First-principles data

Ca₄Ta₂O₉ [P6₃/m]
functional: PBEsol
Debye temperature from elastic constants: 425.7 K

Sc₂N [R3̄m]
functional: HSE06
Debye temperature from elastic constants: 536.2 K

TaNb₂Mo₃Al₂ [C2]
functional: PBEsol
Debye temperature from elastic constants: 431.3 K

Cs2SnCl4I2 [I4/mmm]
functional: PBEsol
Debye temperature from elastic constants: 115.4 K

B₂NP [Pmn2₁]
functional: PET-OMAD-S (machine-learned potential)
Debye temperature from elastic constants: 1197 K

SrLaZnIn [F4̄3m]
functional: PBEsol
Debye temperature from elastic constants: 214.5 K

WMoRu5Cu [Amm2]
functional: PBEsol
Debye temperature from elastic constants: 479.5 K

Sc₄PdAg [Cmmm]
functional: PBEsol
Debye temperature from elastic constants: 265.7 K

Ba3In2O5Se [P4/mmm]
functional: PBEsol
Debye temperature from elastic constants: 292.2 K

CdAgZn [P-6m2]
functional: HSE06
Debye temperature from elastic constants: 228.3 K

TiTa₃Si₂ [Fmm2]
functional: HSEsol
Debye temperature from elastic constants: 466.4 K

PtZn₃ [P6̄m2]
functional: PBEsol
Debye temperature from elastic constants: 274.1 K

YAg₄Zn₂ [I4/mmm]
functional: PBEsol
Debye temperature from elastic constants: 221.1 K

Ti₂NbPd [Fm3̄m]
functional: PBEsol
Debye temperature from elastic constants: 371.4 K

Ga₂AlBSb₄ [P3m1]
functional: HSE06
Debye temperature from elastic constants: 301.2 K

Lu₂NbPO₈ [P4̄2m]
functional: PBEsol
Debye temperature from elastic constants: 396.2 K

ZrPtGa₂ [Cmcm]
functional: HSE06
Debye temperature from elastic constants: 341.2 K

MgCd₆O₇ [Imm2]
functional: PBEsol
Debye temperature from elastic constants: 236.9 K

SrNi₂Si [Pmmn]
functional: PBEsol
Debye temperature from elastic constants: 311.5 K

K2ScInO4 [P2/m]
functional: PBEsol
Debye temperature from elastic constants: 489.4 K

ordered Ba₀.₅Sr₀.₅TeO₃ [R3̄]
functional: PBEsol
Debye temperature from elastic constants: 264.8 K

ordered Mg₀.₂₅Zn₀.₂₅Cd₀.₅Se [Cm]
functional: MACE-MPA-0 (machine-learned potential)
Debye temperature from elastic constants: 206.7 K

Na2Al2P2S [C2/m]
functional: PBEsol
Debye temperature from elastic constants: 380.2 K

Ti₃MoRu₂ [Cmmm]
functional: PBEsol
Debye temperature from elastic constants: 445.3 K